DFT (PBEsol) run on trigonal CsRb₂I₃ [P-3m1] finished: formation energy = -1.66 eV per atom
hybrid DFT (HSE06) run on NbNiCuIn [F-43m] finished: formation energy = -0.09 eV per atom
rVV10 run on trigonal WReS₃Te [P3m1] finished: formation energy = -0.45 eV per atom
optPBE-vdW run on tetragonal SrAuO₂ [P4/mmm] finished: formation energy = -1.64 eV per atom
DFT-LDA run on ZnGa7 [Fm-3m] finished: formation energy = 0.04 eV per atom
WC run on Sr5AsP7 [Cm] (remark: doubtful: it includes the strain energy of another functional's geometry) finished: formation energy = -0.90 eV per atom
DFT (PBEsol) run on cubic Mg₄Te₃O [P-43m] finished: formation energy = -1.12 eV per atom
vdW-DF2 run on orthorhombic Ga₄NP₂As [Pmm2] finished: formation energy = -0.27 eV per atom